crystal  space group  case  method  remark  result
tetragonal Li4TeO5  No. 87  partner: Ag(001), face: (0 0 1)  r2SCAN+rVV10  -  adhesion energy per unit area on Ag(001) calculated with r2SCAN+rVV10 1.02 J/m2
CaTa on amorphous Al2O3  -  -  DFT (r2SCAN)  a learned potential made the glass  metal work function after separation from the dielectric 2.80 eV; W_sep (unrelaxed) 2.73 J/m2
SrF2(111) grown on RbNdO2(0001)  -  -  r2SCAN+rVV10 with HSE06 band edges  4f levels left out  VBM of SrF2 relative to RbNdO2 -6.44 eV; CBM of SrF2 relative to RbNdO2 -2.16 eV
2D heterostructure PtSe2/ZrS2  -  -  HSE06 with r2SCAN's spin-orbit shift  -  theoretical bandgap of ZrS2 1.98 eV; theoretical bandgap of PtSe2 1.74 eV